Calculated properties

* AuCaSi (P4/nmm): PBEsol elastic constant C33 104.1 GPa, elastic constant C44 36.36 GPa, Drude plasma energy (mean over directions) 3.848 eV, Drude plasma energy (in the basal plane) 4.223 eV, Drude plasma energy (along c) 2.959 eV, resistivity times mean free path, ρλ (mean over directions) 16.32 10⁻¹⁶ Ω m²
* CdMg3O4 (R-3m): PBEsol elastic constant C33 311.6 GPa, elastic constant C44 78.44 GPa, Poisson's ratio (Hill average) 0.252, longitudinal speed of sound in a polycrystal 7.352 km/s, transverse speed of sound in a polycrystal 4.235 km/s, elastic Debye temperature 644.5 K
* KLaTe2 (R-3m): PBEsol elastic constant C33 37.33 GPa, elastic constant C44 17.41 GPa, Poisson's ratio (Hill average) 0.259, longitudinal speed of sound in a polycrystal 3.151 km/s, transverse speed of sound in a polycrystal 1.797 km/s, elastic Debye temperature 177.4 K
* BaLiSi (P6_3/mmc): PBEsol elastic constant C33 27.56 GPa, elastic constant C44 3.24 GPa, Drude plasma energy (mean over directions) 2.925 eV, Drude plasma energy (in the basal plane) 3.006 eV, Drude plasma energy (along c) 2.758 eV, resistivity times mean free path, ρλ (mean over directions) 13.60 10⁻¹⁶ Ω m²